Crystal; Space group; System; Functional; Density of states within about 0.4 eV of the Fermi level [states/eV per atom]
tetragonal Hf3Si; I4/mmm; neutral Hf vacancy (VHf) (site 1 of 2), 36-atom host supercell; vdW-DF-C09; 0.840
Ca4Bi2Sb; I-42d; -; HSE06; 0.510
Al2PAs; R-3m; Sb substituting for As, 5.56% Sb; MS-PBEl; 0.275
trigonal La3Te2S; P-3m1; neutral La vacancy (VLa) (next to 6 Te), 24-atom host supercell; r²SCAN; 0.513